DFT results

According to LAK on r2SCAN geometries, an O atom (bonded to 2 In and 2 Zn; 3.32 Å from the defect) at an O vacancy holding two H (charge +2; as one H on metal and a hydroxyl; the missing O was bonded to 1 In, 1 Ga and 2 Zn; nearest metals Ga at 1.8 Å, Zn at 2.1 Å, In at 2.3 Å, Zn at 2.5 Å and Zn at 3.3 Å) in amorphous InGaZnO4 (cooled at 270 K/ps) (remark: such values missed their lab check; a learned potential made the glass) has a quadrupole coupling C_Q of ¹⁷O of 2.43 MHz.